Computed values

Calculations on a (001) slab of L-FMg2N (10.0 Å film) with r²SCAN yield an E_vac − E_CBM of 1.81 eV.
Calculations on a (100) slab of AgFSrTe (P4/nmm) (6.4 Å film) with HSE06 yield an E_vac − E_CBM of 2.48 eV.
Calculations on a (11-20) slab of F6InMnV (P312) (8.2 Å film) with r²SCAN yield an E_vac − E_CBM of 4.21 eV.
Calculations on a (100) slab of ordered In0.2Ga0.8As0.2Sb0.8 (Imm2) (6.5 Å film) with BEEF-vdW yield an E_vac − E_CBM of 4.66 eV.
Calculations on a (11-20) slab of FrO2Y (P6_3/mmc) (3.5 Å film) with HISS yield an E_vac − E_CBM of 1.08 eV.
Calculations on the (11-20) surface of In3GaPAs3 (P3m1) (8.4 Å film) with HSE06 yield an E_vac − E_CBM of 3.69 eV.
With PBEsol, we obtain for a (001) film of RhAsTe (about 12 Å thick, with Sb for the outermost As) an E_vac − E_CBM of 4.63 eV.
Calculations on a (010) slab of BeCl3Rb (Cmc2_1) (6.9 Å film) with HSE06 yield an E_vac − E_CBM of 1.14 eV.
With LDA, we obtain for a 2D form of Al2S2Se (C2/m) (2 layers) an E_vac − E_CBM of 4.00 eV.
With HSEsol, we obtain for a (110) slab of post-perovskite calcium metastannate (12.0 Å film) an E_vac − E_CBM of 3.49 eV.
With r2SCAN+D3(BJ), we obtain for the (11-20) surface of RbGeO6I (P312) (10.1 Å film) an E_vac − E_CBM of 4.85 eV.
With HSE06, we obtain for the (0001) surface of La2O3 (R-3c) (10.3 Å film) an E_vac − E_CBM of 0.68 eV. Experiment gives La2O3 (P-3m1) an electron affinity of 1.9 eV.